Simulation summary

compound & system & method & remark & result \\
\hline
bare Mo(110) & ordered monolayer of the phosphonic acid C6H2F5O3P (R-PO(OH)2 → RPO3H* + ½ H2, R = pentafluorophenyl), 3.58 molecules per nm², 2 per cell & BEEF-vdW on rev-vdW-DF2 geometries & not checked against measurements & energy change per molecule on reaction of the gas with the uncoated surface (negative if energy is released) -2.65 eV; φ (uncoated substrate) 4.78 eV \\
pristine Al(111) & ordered monolayer of the carboxylic acid C19H38O2 (R-COOH → RCOO* + ½ H2, R = octadecyl), 4.15 molecules per nm², 2 per cell & BEEF-vdW on rev-vdW-DF2 geometries & not checked against measurements; a thicker slab binds a little more weakly & energy change per molecule on reaction of the gas with the uncoated surface (negative if energy is released) -2.84 eV \\
bare WC(0001), ending in W & ordered monolayer of the phosphonic acid C12H27O3P (R-PO(OH)2 → RPO3H* + ½ H2, R = dodecyl), 3.9 molecules per nm², 2 per cell & optB88-vdW on rev-vdW-DF2 geometries & not checked against measurements & energy change per molecule on reaction of the gas with the uncoated surface (negative if energy is released) -4.14 eV \\
pristine Cu(100) & ordered monolayer of the thiol C7H8S (R-SH → RS* + ½ H2, R = benzyl), 5.26 molecules per nm², 2 per cell & r2SCAN+rVV10 on rev-vdW-DF2 geometries & not checked against measurements; without the metal adatoms that real thiolates bind & energy change per molecule on reaction of the gas with the uncoated surface (negative if energy is released) -1.97 eV \\
pristine W(110) & ordered monolayer of the phosphonic acid C11H26NO3P (R-PO(OH)2 → RPO3H* + ½ H2, R = 11-aminoundecyl), 4.72 molecules per nm², 1 per cell & rev-vdW-DF2 & not checked against measurements & energy change per molecule on reaction of the gas with the uncoated surface (negative if energy is released) -3.83 eV; grafting energy per unit area from the vapour onto the ungrafted surface (negative = favourable) -18.1 eV/nm²; φ (uncoated substrate) 5.07 eV \\
pristine m-HfO$_2$(001) & ordered monolayer of the sulfonic acid C6H6O3S (R-SO3H → RSO3* + H*, R = phenyl, H* on a surface anion), 2.53 molecules per nm², 2 per cell & rev-vdW-DF2 & not checked against measurements; the surface may rebuild to a lower form; includes a rearrangement of the surface & energy change per molecule on reaction of the gas with the uncoated surface (negative if energy is released) -3.09 eV; grafting energy per unit area from the vapour onto the ungrafted surface (negative = favourable) -7.8 eV/nm² \\
pristine (10-10) face of AlN & ordered monolayer of the phosphonic acid C11H25O3P (R-PO(OH)2 → RPO3H* + H*, R = undecyl, H* on a surface anion), 4.32 molecules per nm², 2 per cell & BEEF-vdW on rev-vdW-DF2 geometries & not checked against measurements; protons moved, so the layer isn't quite the equation's product; the molecules pull a cation off the surface, and may etch it & energy change per molecule on reaction of the gas with the uncoated surface (negative if energy is released) -5.98 eV \\
pristine Nb(110) & ordered monolayer of the carboxylic acid C7H6O2 (R-COOH → RCOO* + ½ H2, R = phenyl), 4.34 molecules per nm², 2 per cell & r2SCAN+rVV10 on rev-vdW-DF2 geometries & not checked against measurements; a carboxylate has bent over, and binds through its carbon too & energy change per molecule on reaction of the gas with the uncoated surface (negative if energy is released) -3.74 eV \\
pristine (100) face of MgO & ordered monolayer of the amine C4H11N (R-NH2 → RNH2*, R = butyl), 3.79 molecules per nm², 1 per cell & optB88-vdW on rev-vdW-DF2 geometries & not checked against measurements & energy change per molecule on reaction of the gas with the uncoated surface (negative if energy is released) -1.02 eV \\
bare NiAl(110) & ordered monolayer of the carboxylic acid C9H18O2 (R-COOH → RCOO* + ½ H2, R = octyl), 4.33 molecules per nm², 1 per cell & BEEF-vdW on rev-vdW-DF2 geometries & not checked against measurements & energy change per molecule on reaction of the gas with the uncoated surface (negative if energy is released) -1.92 eV; φ (uncoated substrate) 4.93 eV \\
pristine m-ZrO$_2$(001) & ordered monolayer of the carboxylic acid C11H5F17O2 (R-COOH → RCOO* + H*, R = 1H,1H,2H,2H-perfluorodecyl, H* on a surface anion), 3.73 molecules per nm², 1 per cell & r2SCAN+rVV10 on rev-vdW-DF2 geometries & not checked against measurements; the surface may rebuild to a lower form; includes a rearrangement of the surface & energy change per molecule on reaction of the gas with the uncoated surface (negative if energy is released) -3.33 eV \\
bare Ta(110) & ordered monolayer of the carboxylic acid C3H6O2 (R-COOH → RCOO* + ½ H2, R = ethyl), 5.21 molecules per nm², 2 per cell & r2SCAN+rVV10 on rev-vdW-DF2 geometries & not checked against measurements; a carboxylate has bent over, and binds through its carbon too & energy change per molecule on reaction of the gas with the uncoated surface (negative if energy is released) -3.64 eV \\
uncoated beta-Ga$_2$O$_3$(010) & ordered monolayer of the thiol C12H26S (R-SH → RS* + H*, R = dodecyl, H* on a surface anion), 4.37 molecules per nm², 3 per cell & rev-vdW-DF2 & not checked against measurements; the uncoated surface has a lower, rebuilt form; includes a rearrangement of the surface & energy change per molecule on reaction of the gas with the uncoated surface (negative if energy is released) -2.89 eV; grafting energy per unit area from the vapour onto the ungrafted surface (negative = favourable) -12.6 eV/nm² \\
diamond(111) fully terminated by H, one H per top-layer C atom & ordered monolayer of the alkyne C10H18 (C-H* + R-C≡CH → C-CH=CHR*, R = octyl), 4.56 molecules per nm², 1 per cell & BEEF-vdW on rev-vdW-DF2 geometries & not checked against measurements & energy change per molecule on reaction of the gas with the uncoated surface (negative if energy is released) -1.42 eV \\
pristine Au(111) & ordered monolayer of the alcohol C8H18O (R-OH → RO* + ½ H2, R = octyl), 4.58 molecules per nm², 1 per cell & rev-vdW-DF2 & not checked against measurements; without the herringbone reconstruction & energy change per molecule on reaction of the gas with the uncoated surface (negative if energy is released) 0.23 eV; grafting energy per unit area from the vapour onto the ungrafted surface (negative = favourable) 1.0 eV/nm²; φ (uncoated substrate) 5.44 eV \\
bare TiO$_2$(110) in the rutile structure & ordered monolayer of the phosphonic acid C4H11O3P (R-PO(OH)2 → RPO3H* + H*, R = butyl, H* on a surface anion), 3.49 molecules per nm², 2 per cell & r2SCAN+rVV10 on rev-vdW-DF2 geometries & not checked against measurements; sensitive to the slab's thickness; protons moved, so the layer isn't quite the equation's product & energy change per molecule on reaction of the gas with the uncoated surface (negative if energy is released) -2.85 eV \\
pristine (110) face of RuAl & ordered monolayer of the phosphonic acid C12H24F3O3P (R-PO(OH)2 → RPO3H* + ½ H2, R = 12,12,12-trifluorododecyl), 3.99 molecules per nm², 1 per cell & BEEF-vdW on rev-vdW-DF2 geometries & not checked against measurements; r2SCAN+rVV10's magnetism here may be an artefact & energy change per molecule on reaction of the gas with the uncoated surface (negative if energy is released) -2.15 eV; φ (uncoated substrate) 4.91 eV \\
pristine Pd(111) & ordered monolayer of the carboxylic acid C19H38O2 (R-COOH → RCOO* + ½ H2, R = octadecyl), 4.36 molecules per nm², 2 per cell & rev-vdW-DF2 & not checked against measurements; r2SCAN+rVV10's magnetism here may be an artefact & energy change per molecule on reaction of the gas with the uncoated surface (negative if energy is released) -1.78 eV; grafting energy per unit area from the vapour onto the ungrafted surface (negative = favourable) -7.8 eV/nm²; φ (uncoated substrate) 5.57 eV \\
bare rutile SnO2(110) & ordered monolayer of the carboxylic acid C13H10O2 (R-COOH → RCOO* + H*, R = biphenyl-4-yl, H* on a surface anion), 2.33 molecules per nm², 1 per cell & BEEF-vdW on rev-vdW-DF2 geometries & not checked against measurements; sensitive to the slab's thickness & energy change per molecule on reaction of the gas with the uncoated surface (negative if energy is released) -2.55 eV \\
pristine Ni(111) & ordered monolayer of the phosphonic acid C11H23O3P (R-PO(OH)2 → RPO3H* + ½ H2, R = undec-10-enyl), 4.81 molecules per nm², 1 per cell & r2SCAN+rVV10 on rev-vdW-DF2 geometries & not checked against measurements & energy change per molecule on reaction of the gas with the uncoated surface (negative if energy is released) -2.68 eV; φ (uncoated substrate) 5.02 eV \\
bare tetragonal SrTiO3(001), TiO2-ended & ordered monolayer of the alcohol C4H10O (R-OH → RO* + H*, R = butyl, H* on a surface anion), 3.3 molecules per nm², 1 per cell & optB88-vdW on rev-vdW-DF2 geometries & not checked against measurements & energy change per molecule on reaction of the gas with the uncoated surface (negative if energy is released) -1.94 eV \\
pristine (10-10) face of GaN & ordered monolayer of the alcohol C8H18O (R-OH → RO* + H*, R = octyl, H* on a surface anion), 4.06 molecules per nm², 2 per cell & r2SCAN+rVV10 on rev-vdW-DF2 geometries & not checked against measurements & energy change per molecule on reaction of the gas with the uncoated surface (negative if energy is released) -3.22 eV \\
bare (1-102)-oriented α-Al$_2$O$_3$ substrate & ordered monolayer of the alcohol C4H10O (R-OH → RO* + H*, R = butyl, H* on a surface anion), 4.11 molecules per nm², 1 per cell & rev-vdW-DF2 & not checked against measurements & energy change per molecule on reaction of the gas with the uncoated surface (negative if energy is released) -2.06 eV; grafting energy per unit area from the vapour onto the ungrafted surface (negative = favourable) -8.5 eV/nm² \\
uncoated beta-Mo$_2$N(001) & ordered monolayer of the phosphonic acid C12H27O3P (R-PO(OH)2 → RPO3H* + ½ H2, R = dodecyl), 3.69 molecules per nm², 2 per cell & BEEF-vdW on rev-vdW-DF2 geometries & not checked against measurements; r2SCAN+rVV10's magnetism here may be an artefact; the uncoated surface has a lower, rebuilt form; protons moved, so the layer isn't quite the equation's product & energy change per molecule on reaction of the gas with the uncoated surface (negative if energy is released) -3.48 eV \\